Calculated properties

According to HSE06 hybrid DFT, SnPbSeTe (space group #10) has a computed HOMO-LUMO energy gap ΔEHL of 0.147 eV. At the DFT (PBEsol) level, neutral antisite Se on the Pt sublattice (SePt) (6-fold site) in AgPt2Se3 (space group #164) (36-atom simulation cell) shows a computed HOMO-LUMO energy gap ΔEHL of 0.000 eV. According to rVV10, a neutral missing Te atom (VTe) (5-fold site) in β-tellurium(I) iodide (24-atom simulation cell) (remark: doubtful: the k-points may have missed a band edge, or a crossing of bands) has a computed HOMO-LUMO energy gap ΔEHL of 0.000 eV. At the HSE06 hybrid DFT level, a neutral Sb-on-Ga antisite (site 5 of 5) in InGa5P3Sb3 (space group P1) (24-atom cell) shows a computed HOMO-LUMO energy gap ΔEHL of 0.000 eV. At the r2SCAN meta-GGA level, Ag incorporated on the Cu sublattice (AgCu) in chalcopyrite copper indium selenide (1-in-10 replacement) shows a computed HOMO-LUMO energy gap ΔEHL of 0.040 eV. According to DFT (PBEsol), Cd substituting for In (site 1 of 6) in In3PAsSb (space group Pm) (16.7% Cd) has a computed HOMO-LUMO energy gap ΔEHL of 0.000 eV. At the DD-r2SCANH level, neutral antisite As on the Al sublattice (AsAl) (next to 2 As and 2 Sb) in Al4In4As3Sb5 (space group #42) (32-atom simulation cell) shows a computed HOMO-LUMO energy gap ΔEHL of 0.174 eV. According to optB86b-vdW, W incorporated on the Hg sublattice (WHg) in HgCu2SiSe4 (space group #31) (1-in-4 replacement) (remark: doubtful: the moment doesn't fit the electron count, so bands are partly filled on this k-mesh) has a computed HOMO-LUMO energy gap ΔEHL of 0.000 eV. At the PBEsol+D3(BJ) level, In4P3Sb (space group #1) shows a computed HOMO-LUMO energy gap ΔEHL of 0.000 eV. According to AM05, InOsCa2O6 (space group #14) (remark: not the ground state) has a computed HOMO-LUMO energy gap ΔEHL of 0.000 eV. According to HSE06 hybrid DFT, a neutral missing As atom (VAs) in La6P3As2Bi (space group #2) (36-atom simulation cell) (remark: doubtful: a hybrid seldom loses a moment, so this one has probably kept a false state from its start) has a computed HOMO-LUMO energy gap ΔEHL of 0.000 eV, a net magnetic moment of the simulation cell (spin only) of 0.000 Bohr magnetons and a largest on-site spin moment of 0.000 Bohr magnetons. At the DFT (PBEsol) level, Ti incorporated on the vanadium sublattice (Ti_V) in MnMoWV (space group #216) (1-in-8 replacement) shows a computed HOMO-LUMO energy gap ΔEHL of 0.000 eV. At the r2SCAN meta-GGA level, Al incorporated on the Cd sublattice (AlCd) in Hg2CdSeTe2 (space group #119) (1-in-5 replacement) shows a computed HOMO-LUMO energy gap ΔEHL of 0.000 eV. According to DD-r2SCANH, P incorporated on the C sublattice (PC) in HgRb2C4N4 (space group #227) (1-in-16 replacement) has a computed HOMO-LUMO energy gap ΔEHL of 4.769 eV, a net magnetic moment of the simulation cell (spin only) of 1 Bohr magnetons and a largest on-site spin moment of 0.406 Bohr magnetons. At the HSE06 hybrid DFT level, a neutral missing Al atom (VAl) (site 1 of 6) in Al6GaP2As5 (space group #44) (28-atom simulation cell) shows a computed HOMO-LUMO energy gap ΔEHL of 0.000 eV. At the r2SCAN meta-GGA level, In8P5Sb3 (space group #1) shows a computed HOMO-LUMO energy gap ΔEHL of 0.000 eV. According to DD-r2SCANH, a neutral missing N atom (VN) (site 3 of 8) in Ga3InSc4N8 (space group #156) (48-atom simulation cell) has a computed HOMO-LUMO energy gap ΔEHL of 0.000 eV. At the r2SCAN+rVV10 level, Sb incorporated on the Fe sublattice (SbFe) in FeK2GeTe4 (space group #121) (1-in-4 replacement) shows a computed HOMO-LUMO energy gap ΔEHL of 0.000 eV. According to rev-vdW-DF2, Bi incorporated on the Sn sublattice (BiSn) in SnSb2Te4 (space group #166) (1-in-4 replacement) has a computed HOMO-LUMO energy gap ΔEHL of 0.000 eV. According to DFT (PBEsol), a neutral missing F atom (VF) in RuFrF6 (space group #166) (24-atom simulation cell) has a computed HOMO-LUMO energy gap ΔEHL of 0.017 eV. At the r2SCAN+D3(BJ) level, a neutral missing Ti atom (VTi) in RuTiO3 (space group #148) (40-atom simulation cell) shows a computed HOMO-LUMO energy gap ΔEHL of 0.000 eV. At the AM05 level, Ge incorporated on the Sb sublattice (GeSb) (next to 4 Ga) in AlGaAsSb (space group #156) (1-in-9 replacement) shows a computed HOMO-LUMO energy gap ΔEHL of 0.000 eV. At the r2SCAN+rVV10+SOC level, PtSe2 (platinum(IV) selenide) (space group #166) shows a computed HOMO-LUMO energy gap ΔEHL of 0.186 eV. At the LC-ωPBE level, a neutral O interstitial in La3CrAlS7 (space group P63) (24-atom cell) shows a computed HOMO-LUMO energy gap ΔEHL of 6.809 eV, a net magnetic moment of the simulation cell (spin only) of 8 Bohr magnetons and a largest on-site spin moment of 3.579 Bohr magnetons.